Computed values

When a near-interface As dangling bond back-bonded to one Al, one Ga and one In in Al₂O₃/As-terminated In₀.₅Ga₀.₅As(001) (1.1 Å into the In0.5Ga0.5As from interface 1, the upper As-terminated (001) face of In0.5Ga0.5As against Al2O3, total charge 0, reaction: As-H + H2O → As-OH + H2) is calculated with HISS (remark: one path at one site in one model; an end point may not be fully relaxed; may include a change elsewhere in the stack; the path dips below its end; not checked against measurements), the energy of the final state relative to the neutral passivated site alone and H2O in the gas is 1.47 eV.
We ran RPBE on a threefold-coordinated Si atom with one dangling bond and three O neighbours, near the interface between SiO2 and Si(001) (3.1 Å into the amorphous SiO2 from interface 1, total charge 0, reaction: Si-Cl + H2O → Si-OH + HCl) (remark: one path at one site in one model; the products have a lower arrangement; not checked against measurements) and found that its energy of the final state relative to the neutral passivated site alone and H2O in the gas is 0.30 eV.
When a Si dangling bond (backed by three Si, a centre of the Pb family) near the interface of SiO2 on strained Si0.75Ge0.25(110), lattice-matched in-plane to Si (0.7 Å into the Si0.75Ge0.25 from interface 2, total charge 0, reaction: Si-H + H2O → Si-OH + H2) is calculated with r2SCAN meta-GGA (remark: one path at one site in one model; the bonds that change differ from those named; the products have a lower arrangement; not checked against measurements), the energy of the final state relative to the neutral passivated site alone and H2O in the gas is 0.75 eV.
When a near-interface Si dangling bond backed by three O, SiO2 on Si0.5Ge0.5(001) strained to Si (3.6 Å into the amorphous SiO2 from interface 2, total charge 0, reaction: Si-H + H2O → Si-OH + H2) is calculated with HSE06 hybrid DFT (remark: one path at one site in one model; an end point may not be fully relaxed; the products have a lower arrangement; not checked against measurements), the energy of the final state relative to the neutral passivated site alone and H2O in the gas is -0.50 eV.